Calculated properties

Ti2Cl3I2Br (space group Pm) was studied in PBE+D2, where its electronic DOS in a window of about ±0.4 eV centered on the Fermi energy equals 0.499 states/eV per atom and its highest spin moment of any atom equals 0.008 μ_B.

ordered PdSi0.75Ge0.25 (space group Pm) was studied in GGA-PBEsol, where its electronic DOS in a window of about ±0.4 eV centered on the Fermi energy equals 0.267 states/eV per atom and its ΔE_mix vs. Pnma PdSi and Pnma PdGe equals 4.739 meV per atom.

TaMo3S8 (space group Pmm2) was studied in optB86b-vdW, where its electronic DOS in a window of about ±0.4 eV centered on the Fermi energy equals 0.226 states/eV per atom.

Au-site Zn (ZnAu) in AuInSn2 (space group P-6m2) (x_Zn = 12.5%) was studied in LAK, where its electronic DOS in a window of about ±0.4 eV centered on the Fermi energy equals 0.418 states/eV per atom.

Ti-site W (WTi) in TiTaC2 (space group R-3m) (substituted fraction x = 1/7) was studied in GGA-PBEsol, where its electronic DOS in a window of about ±0.4 eV centered on the Fermi energy equals 0.303 states/eV per atom.

Within revPBE, orthorhombic PtSi (space group Pnma) is found to have an electronic DOS in a window of about ±0.4 eV centered on the Fermi energy of 0.260 states/eV per atom.

Within LDA, Ru2CoCuAl8 (space group P4/mmm) is found to have an electronic DOS in a window of about ±0.4 eV centered on the Fermi energy of 0.403 states/eV per atom.

Nb-site Bi (BiNb) (site 1 of 3) in TaNb6C7 (space group R-3m) (x_Bi = 16.7%) was studied in optB88-vdW (remark: doubtful: the average over energy may be far from the value at the Fermi level itself, and can even change the other way), where its electronic DOS in a window of about ±0.4 eV centered on the Fermi energy equals 0.351 states/eV per atom.